{"formula": "clean TiN(100) slab", "case": "surface Ti atom (bonded to 5 N, and to N of the adsorbate; level with the adsorbate-free surface's top heavy atom; one of 2 alike) beside the adsorbed product of the step N2H4 → NHNH2* + H* (N2H4 dissociates at a bond to H), adsorbed at a surface density of 0.86 × 10¹⁴ per cm²", "xc": "r²SCAN ΔSCF on r²SCAN+rVV10 geometries", "remark": "its lab check passed, but had no case like this; the program warned about the relaxation's electronic state; its calibration, in a metal, may not carry over; the product may have lower forms", "Ti 2p3/2 BE (vs. EF, one-point calibration to experiment) [eV]": 455.00}
{"formula": "bare, unpassivated (001) surface of the C54 polymorph of TiSi2", "case": "surface Ti atom (bonded to 7 Si, and to N of the adsorbate; 0.2 Å above the adsorbate-free surface's top heavy atom) beside reacted HfCp(NMe2)3 (split into C6H18HfN3 (on Si and Ti) and C5H5 (on Ti)), adsorbed at a surface density of 0.64 × 10¹⁴ per cm²", "xc": "RPBE ΔSCF on r²SCAN+rVV10 geometries", "remark": "its lab check passed, but had no case like this; the thin slab distorts; the surface is metastable, as it has a lower form; its calibration, in a metal, may not carry over; other products may be lower", "Ti 2p3/2 BE (vs. EF, one-point calibration to experiment) [eV]": 454.03}
{"formula": "pristine (110) facet of rutile-type TiO2", "case": "surface Ti atom (bonded to 5 O, and to C of the adsorbate; 0.9 Å below the adsorbate-free surface's top heavy atom) beside the adsorbed product of the step ZnEt2 → ZnEt* + Et*, adsorbed at a surface density of 0.87 × 10¹⁴ per cm²", "xc": "HSE06 ΔSCF on r²SCAN+rVV10 geometries", "remark": "its lab check passed, but had no case like this; its calibration, in a metal, may not carry over; the product may have lower forms; less sure, as electrons probably drifted into a level that the hole pulls down; less sure for a transition metal in a compound", "Ti 2p3/2 binding energy (referenced to the vacuum level of the adsorbate-free surface, calibrated to one measured line) [eV]": 463.29}